reorganized amorphous Al₂O₃ surface with OH termination after HF adsorption to a coverage of 7.2 nm⁻², removal of one surface atom as H2O(g), simulation cell with a 1.11 nm² cross-section parallel to the surface
functional: rev-vdW-DF2//r²SCAN+rVV10
remark: not checked against measurements; a rebuilt layer, which a real surface needn't reach; an upper bound; one patch of a glass that a learned potential made
lowest removal energy found among the sites, with any ligands supplied by the surface: 0.70 eV

mixed H/Cl-terminated Si(100)-(2×1), made from the one-H-per-dimer-atom surface by replacing 0.8 H per nm² with Cl, removal of one surface atom as SiCl(g), simulation cell with a 1.18 nm² cross-section parallel to the surface
functional: RPBE//r²SCAN+rVV10
remark: not checked against measurements; an upper bound
lowest removal energy found among the sites, with any ligands supplied by the surface: 5.30 eV

H adsorbed on clean Al(110), coverage 17.8 nm⁻², removal of one surface atom as Al(g), simulation cell with a 0.90 nm² cross-section parallel to the surface
functional: r²SCAN+rVV10
remark: not checked against measurements; a rebuilt layer, which a real surface needn't reach; an upper bound
lowest removal energy found among the sites, with any ligands supplied by the surface: 4.20 eV

HF-exposed hydroxylated m-ZrO₂(1̄11) (starting surface 4.5 bridging OH/nm², HF uptake 6.0 per nm²), removal of one surface atom as H2O(g), simulation cell with a 1.33 nm² cross-section parallel to the surface
functional: RPBE//r²SCAN+rVV10
remark: not checked against measurements; a rebuilt layer, which a real surface needn't reach; an upper bound
lowest removal energy found among the sites, with any ligands supplied by the surface: 0.32 eV